Computed values

compound & space group & system & method & magnetic moment [μB/atom] \\
\hline
CoZnO2 & Cm, #8 & (001) plane strained biaxially by -2.25% & r2SCAN & 0.0 \\